At the GGA-PBE level, the (110) surface plane of L10 CuNi (space group P4/mmm, no. 123) (7.1 Å thick) (remark: doubtful) shows an electronic DOS in a window of about ±0.2 eV centered on the Fermi energy of 1.404 states/eV per atom.
According to WC, a (001) film of NiCu4 (about 11 Å thick ({311} on the underlying cubic axes)) has an electronic DOS in a window of about ±0.2 eV centered on the Fermi energy of 0.505 states/eV per atom.
According to GGA-PBE, the (11$\bar{2}$0) surface plane of SnInAu$_{2}$Sb$_{2}$ (space group R3m, no. 160) (7.3 Å thick) (remark: doubtful) has an electronic DOS in a window of about ±0.2 eV centered on the Fermi energy of 0.486 states/eV per atom.
According to GGA-PBE, fluorite-type In$_{2}$Au has an electronic DOS in a window of about ±0.2 eV centered on the Fermi energy of 0.351 states/eV per atom and a ⟨v$_{F}$⟩ of 11.56 10⁵ m/s.
At the PBE+D3(BJ) level, a (110) slab of MgAu (~9 Å thick, outermost Au replaced by Ag) shows an electronic DOS in a window of about ±0.2 eV centered on the Fermi energy of 0.361 states/eV per atom.
According to r²SCAN, the (010) surface plane of Al$_{3}$Cu$_{4}$AgPt$_{2}$ (space group Cm, no. 8) (8.4 Å thick) has an electronic DOS in a window of about ±0.2 eV centered on the Fermi energy of 0.366 states/eV per atom.
At the GGA-PBEsol level, the (10$\bar{1}$0) surface plane of NbMnAs$_{2}$ (space group P$\bar{3}$m1, no. 164) (12.4 Å thick) shows an electronic DOS in a window of about ±0.2 eV centered on the Fermi energy of 0.735 states/eV per atom, a degree of spin polarisation around E$_{F}$ of -24.06 % and a largest local magnetic moment (spin contribution) of 3.357 Bohr magnetons.
According to DFT-LDA, the (001) surface of rock-salt InN (space group Fm-3m) (14.0 Å film) has an electronic DOS in a window of about ±0.2 eV centered on the Fermi energy of 0.179 states/eV per atom.
According to GGA-PBEsol, the (110) surface plane of Al$_{2}$CoIr (space group Fm$\bar{3}$m, no. 225) (8.3 Å thick) has an electronic DOS in a window of about ±0.2 eV centered on the Fermi energy of 0.621 states/eV per atom.
At the r²SCAN level, the (100) surface of PbSrNb2O6 (space group I-42m) (11.5 Å film) shows an electronic DOS in a window of about ±0.2 eV centered on the Fermi energy of 0.302 states/eV per atom.
At the GGA-PBEsol level, Sn$_{3}$Y (space group Pm$\bar{3}$m, no. 221) (remark: doubtful: the k-mesh, or the interpolation on it, may be too coarse) shows an electronic DOS in a window of about ±0.2 eV centered on the Fermi energy of 0.454 states/eV per atom.
According to r2SCAN+SOC, the (110) surface plane of face-centered cubic Au (4.3 Å thick) has an electronic DOS in a window of about ±0.2 eV centered on the Fermi energy of 0.327 states/eV per atom.
According to optB88-vdW, CdSiSeTe2 (space group R3m) has an electronic DOS in a window of about ±0.2 eV centered on the Fermi energy of 0.446 states/eV per atom.
At the GGA-PBE level, NiCoHfY (space group Pmc2$_{1}$, no. 26) shows an electronic DOS in a window of about ±0.2 eV centered on the Fermi energy of 0.784 states/eV per atom.
At the GGA-PBEsol level, the (11-20) surface of TiMoN2 (space group P-6m2) (4.3 Å film) shows an electronic DOS in a window of about ±0.2 eV centered on the Fermi energy of 0.692 states/eV per atom.
At the GGA-PBE level, a (110) slab of Al$_{2}$NiRu (~10 Å thick, outermost Al replaced by Co) shows an electronic DOS in a window of about ±0.2 eV centered on the Fermi energy of 0.930 states/eV per atom, a degree of spin polarisation around E$_{F}$ of -42.39 % and a largest local magnetic moment (spin contribution) of 1.711 Bohr magnetons.
According to rev-vdW-DF2, 1T-TaS$_{2}$ (space group P$\bar{3}$m1, no. 164) has an electronic DOS in a window of about ±0.2 eV centered on the Fermi energy of 0.493 states/eV per atom and a ⟨v$_{F}$⟩ of 5.328 10⁵ m/s.
According to PBE+D3(BJ), a 2D sheet of TaZrHfSe$_{6}$ (space group P312, no. 149) (1-layer slab) has an electronic DOS in a window of about ±0.2 eV centered on the Fermi energy of 0.401 states/eV per atom.
At the vdW-DF-cx level, Zr$_{2}$Si (space group I4/mcm, no. 140) shows an electronic DOS in a window of about ±0.2 eV centered on the Fermi energy of 0.531 states/eV per atom.
According to DFT-LDA, a 2D sheet of CdI2-type TiTe$_{2}$ (2-layer slab) has an electronic DOS in a window of about ±0.2 eV centered on the Fermi energy of 0.487 states/eV per atom.
According to r²SCAN, the (11$\bar{2}$0) surface plane of Ni$_{2}$AsBi (space group P$\bar{6}$m2, no. 187) (7.6 Å thick) has an electronic DOS in a window of about ±0.2 eV centered on the Fermi energy of 0.615 states/eV per atom.
At the SCC-DFTB (tight binding) level, the (001) surface plane of fcc Ag (12.2 Å thick) shows an electronic DOS in a window of about ±0.2 eV centered on the Fermi energy of 0.337 states/eV per atom.
At the GGA-PBE level, a (001) slab of NiSi (~8 Å thick, outermost Ni replaced by Co) shows an electronic DOS in a window of about ±0.2 eV centered on the Fermi energy of 0.436 states/eV per atom.
At the LDA (VWN) level, the (110) surface plane of In (space group Im$\bar{3}$m, no. 229) (10.7 Å thick) (remark: doubtful) shows an electronic DOS in a window of about ±0.2 eV centered on the Fermi energy of 0.485 states/eV per atom.